Computed values

Compound, Space group, Case, Functional, Remark, E_vac − E_CBM [eV], lab value
orthorhombic ordered Mg0.6Zn0.4O, "Immm, orthorhombic", "(010) slab, 6.4 Å thick film", r2SCAN, -, 2.25, -
tetragonal ordered SrZr0.5Ti0.5O3, "I4/m, tetragonal", "(100) slab, 11.4 Å thick film", r2SCAN, -, 2.93, -
6H-CdI2, P-3m1, "sheet, 3 layers", PBE+D3(BJ), -, 4.05, -
monoclinic ordered Sn0.5Ge0.5Bi2Te4, "C2/m, monoclinic", "sheet, 1-layer", LDA, -, 4.57, -
ordered SnSe0.5S1.5, -, sheet, PBE0@PBE, -, 4.75, -
SrSnS3, Pnma, "(010) surface, 5.8 Å film", PBEsol, -, 4.52, -
monoclinic ordered ZnS0.75Se0.25, "Cm, monoclinic", "(010) slab, 7.7 Å thick film", PBE0@PBE, -, 2.80, -
hexagonal ordered KCd0.5Zn0.5Bi, "P-6m2, hexagonal", "(11-20) slab, 7.2 Å thick film", PBEsol, -, 3.55, -
monoclinic ordered As2S1.5Se1.5, "Cm, monoclinic", "sheet, 1-layer", PBEsol+D3(BJ), -, 4.48, -
orthorhombic Hf1 O4 V1, "Cmmm, orthorhombic", "(100) slab, 6.5 Å thick film", LDA, -, 5.99, -
monoclinic Pb7 S6 Se1, "C2/m, monoclinic", "(100) slab, 8.6 Å thick film", PBEsol, -, 4.02, -
corundum-type Ga2O3, -, "(0001) slab, 6.7 Å thick film", PBEsol, -, 4.09, Ga2O3 (C2/m): electron affinity 4 eV (approximate)
rhombohedral ordered AlSe0.5S0.5, "R3m, rhombohedral", "sheet, number of layers: 2", r²SCAN+D4, -, 4.02, -
monoclinic B1 Li1 O2, "P21/c, monoclinic", "(010) slab, 8.7 Å thick film", LAK, -, 0.90, -
monoclinic ordered Ge0.5Si0.5O2, "Pc, monoclinic", "(010) slab, 5.1 Å thick film", PBE+D3, -, 4.18, -
rhombohedral ordered In0.5Ga0.5Se, "R3m, rhombohedral", "sheet, 1-layer", HSE06@PBE, doubtful, 4.14, -